Simulation summary

With DFT (PBEsol), we obtain for HfSnGe2O8 (Pmmm) a volume of 11 Å³/atom.